DFT results

Formula, Symmetry, Case, Functional, Largest lasting moment of a d shell in the paramagnet [μB], Largest instantaneous moment of a d shell [μB]
beta-MoGe2, I4/mmm, "Mn substituting for Ge, 1 in 18", PBEsol+DMFT, 3.687, 3.825
tetragonal Co₃GaAl₂, P4/mmm, "Pb dopant on a Ga site, on 1 of 4 sublattice sites", PBEsol+DMFT, 0.264, 1.354
FeCo6Ni2, C2/m, -, PBEsol+DMFT, 2.142, 2.546
Heusler ErPd₂In, -, "neutral In-on-Er antisite defect, simulation box of 32 atoms", PBEsol+DMFT, 0.000, 0.729